Simulation summary

Crystal	Symmetry	Functional	V/N [A^3/atom]
orthorhombic SrCrO$_2$	Cmcm, #63	r2SCAN+U+rVV10	14.5